amorphous Ga2O3, Ga atom (neighbours O at 1.86, 1.99, 2.02 and 2.03 Å; nearest metal Ga at 2.92 Å; 1.67 Å from the defect) with the most spin in its sphere at an O vacancy holding one H (charge 0; as H on metal; the missing O was bonded to 3 Ga; nearest metals Ga at 1.5 Å, Ga at 1.7 Å, Ga at 2.7 Å, Ga at 2.8 Å and Ga at 3.4 Å); r²SCAN (remark: not checked against measurements; a learned potential made the glass; this method's Ga and In couplings were 30 to 70% too small in two measured radicals; the isotropic part lacks core polarization; this form is never the stable one in HSE06); A_iso(⁶⁹Ga): 2475 MHz; smallest-magnitude principal value of the ⁶⁹Ga hyperfine tensor: 2408 MHz; intermediate-magnitude ⁶⁹Ga A-tensor principal component: 2409 MHz; ⁶⁹Ga hyperfine principal value (largest in magnitude): 2608 MHz